Calculated properties

Within a mean-field microkinetic model on r²SCAN+rVV10//rev-vdW-DF2 (worse than guessing on published processes), thermal ALD of rhodium on Rh(111) from (acetylacetonato)(1,5-cyclooctadiene)rhodium and B2H6 (doses: 10 Pa for 2 s then 100 Pa for 10 s, with 5 s purges, acac: acetylacetonate, cod: 1,5-cyclooctadiene) (remark: this model missed its lab check; the model has no sink for the precursor's carbon, so any that stays limits growth; saturation is unsure, as dense layers rebuild the surface; the slab's lower magnetic state isn't used; no growth of Rh, with solid B13C2 favoured; that may be false, as this functional puts deposition too far uphill) is found to have a net Rh growth per cycle at 100 °C of 0.00 atoms/nm².